Benchmark for Yb2RuH6 (Fm-3m)

Lattice constant a
- lab: 7.248 Å (H6RuSr2 type, X-ray diffraction)
- calculated, r²SCAN: 7.03 Å

Density
- lab: 7.68 g/cm³ (H6RuSr2 type)
- calculated, r²SCAN: 8.32 g/cm³
- calculated, r²SCAN+rVV10: 8.46 g/cm³